Computed values

## SnGe2Si2 (space group No. 44), neutral Ge interstitial (Ge_i), 30-atom simulation cell
TASK results
calculated gap between filled and empty levels: 0.000 eV

## chalcopyrite ZnSnAs2
rev-vdW-DF2 results
calculated gap between filled and empty levels: 0.023 eV